calcium protactinium hydride (Ca2PaH8) (Immm, No. 71); DFT-HSE06; theoretical energy band gap: 0.8 eV
intermetallic CaCu2 (C2/m, No. 12); DFT-r2SCAN; theoretical energy band gap: 0.0 eV